Computed values

With r2SCAN, we obtain for Ba2YOsO6 [Fm-3m] a net spin moment of 0.00 μB per atom.

With HSE06 + spin-orbit coupling, we obtain for CB electrons in CaIn2O4 [Pnma] a S at carrier concentration 1e+18 cm⁻³ and T = 600 K of -422 μV K⁻¹, a S at carrier concentration 1e+19 cm⁻³ and T = 600 K of -230 μV K⁻¹ and a S at carrier concentration 1e+20 cm⁻³ and T = 600 K of -79 μV K⁻¹.

With HSE06 + spin-orbit coupling, we obtain for CB electrons in YCo3O6 [C2/m] a S at carrier concentration 1e+18 cm⁻³ and T = 900 K of -827 μV K⁻¹, a S at carrier concentration 1e+19 cm⁻³ and T = 900 K of -629 μV K⁻¹, a S at carrier concentration 1e+20 cm⁻³ and T = 900 K of -431 μV K⁻¹ and a S at carrier concentration 1e+21 cm⁻³ and T = 900 K of -238 μV K⁻¹.

Calculations on Cs2PdAs2 [Cmcm] (at 300 K) with r2SCAN+rVV10 yield a κL,a of 0.63 W m⁻¹ K⁻¹, a κL,b of 0.47 W m⁻¹ K⁻¹ and a κL,c of 1.0 W m⁻¹ K⁻¹.

With r2SCAN+U, we obtain for Zn2CoTeO6 [C2/c] (at 300 K) a phonon frequency below which 50% of the heat is carried for a grain size of 100 nm of 70 cm^-1 and a phonon frequency below which 90% of the heat is carried for a grain size of 100 nm of 170 cm^-1.

Calculations on Ba2LaTaO6 [R-3] with r2SCAN yield a ΔEf of -3.38 eV atom⁻¹.

With r2SCAN, we obtain for BiCuO3 [P21/c] (at 300 K) a Λ_median of heat-carrying phonons of 27 nm, a median heat-carrier speed of 1.7 km s⁻¹ and a median phonon scattering time for heat-carrying modes of 15 ps.

Calculations on Ba3CaSn2 [Ibam] (at 600 K) with r2SCAN yield a phonon frequency below which 50% of the heat is carried for a grain size of 100 nm of 30 cm^-1 and a phonon frequency below which 90% of the heat is carried for a grain size of 100 nm of 112 cm^-1.

Calculations on GeAsP [C2] with r2SCAN+rVV10 yield a high-frequency edge of the phonon DOS of 384 cm^-1, a highest zone-center longitudinal optical phonon frequency of 384 cm^-1, a phonon band centre of 215 cm^-1, a Debye temperature θD from the average phonon frequency of 413 K, a max. phononic bandgap width of 35 cm^-1 and a zero-point vibrational energy of 40.1 meV atom⁻¹.

With r2SCAN, we obtain for Cu2ZnHfS4 [I-42m] a mass-specific isochoric heat capacity at 298 K of 0.364 J/g·K.

Calculations on CaMnSn [P4/nmm] with r2SCAN (remark: without LO-TO splitting) yield a highest Γ-point phonon frequency of 206 cm^-1.

With r2SCAN, we obtain for stannite Cu2HgGeS4 [I-42m] a pressure derivative of the highest mode frequency of 7.5 cm-1/GPa, a mode Grüneisen parameter γ of the highest optical phonon of 1.53, a minimum mode Grüneisen parameter for frequencies at or above 50 cm-1 of 0.8 and a bulk modulus (K) of 77 GPa.